Simulation summary

formula  case  functional  remark  coverage-induced shift of the transition-state energy from its clean-surface value, both relative to the gas phase [eV]
MoOCl4* → MoOCl3* + Cl* on Mo(110) precovered with 7.1 CH3/nm²  supercell area of 1.12 nm²  RPBE//rev-vdW-DF2  the barrier may be too high, as the path starts above the reactants' lowest state; the layer rearranges into a higher form than its reference, and a lower one may exist; the clean surface's value is doubtful  4.85